Calculated properties

## baddeleyite-type HfO$_{2}$, Rh$_{\mathrm{i}}$, spin magnetic moments of 0 and 1 μB in charge states +3 and +2, respectively
HSE06 results
remark: a lower electronic state was found; such values missed their lab check
relaxation energy (charge +3, from the geometry of charge +2): 1.66 eV
Huang Rhys factor (charge +3, from the geometry of charge +2): 43
effective phonon energy (charge +3, along the +3/+2 configuration coordinate): 34 meV
relaxation energy (charge +2, from the geometry of charge +3): 2.22 eV
Huang Rhys factor (charge +2, from the geometry of charge +3): 57
effective phonon energy (charge +2, along the +3/+2 configuration coordinate): 36 meV

## β-Si$_{3}$N$_{4}$ (P6$_{3}$/m, No. 176), Sb$_{\mathrm{Si}}$, spin magnetic moments of 1 and 0 μB in charge states -2 and -3, respectively
HSE06 results
remark: it has rearranged away from the named sites; such values missed their lab check
relaxation energy (charge -2, from the geometry of charge -3): 1.49 eV
relaxation energy (charge -3, from the geometry of charge -2): 1.19 eV